[r2SCAN] Sr2Mg6RhIr (No. 225): mean Sr Bader volume = 23.9 Å³, mean Mg Bader volume = 11.8 Å³, mean Rh Bader volume = 68.9 Å³, mean Ir Bader volume = 70.7 Å³